DFT results

At the transition-state theory on ωB97M-V//r²SCAN+rVV10 level, the reaction O-Cu(acac)* + HCOOH → O-Cu(O2CH)* + Hacac (co-reactant's ligand exchange; following O-H* + Cu(acac)2 → O-Cu(acac)* + Hacac; the grafted Cu is bonded to one O of the surface) on SiO2(101) surface (α-cristobalite) bearing 4.9 OH/nm² as single silanols (surface cell area 1.63 nm²) (remark: r2SCAN+rVV10 missed its lab check on barriers; a higher saddle may lie on the way; the products lie above the transition state) shows a log10 k (s⁻¹) for barrier crossing from the adsorbed state, 100 °C of -0.4, a log10 k (s⁻¹) for barrier crossing from the adsorbed state, 200 °C of 2.5, a log10 k (s⁻¹) for barrier crossing from the adsorbed state, 300 °C of 4.4 and a log10 k (s⁻¹) for barrier crossing from the adsorbed state, 400 °C of 5.7.